HISS predicts that substitutional Zn (ZnSi) in diamond cubic silicon (net spin 2 μB at charge 0 and 1 μB at charge -1) (remark: the spin is unsure; such barriers missed their lab check, and real ones can be far lower) has a Marcus capture barrier (electron capture at charge 0) of 0.94 eV and a Marcus capture barrier (hole capture at charge -1) of 0.09 eV.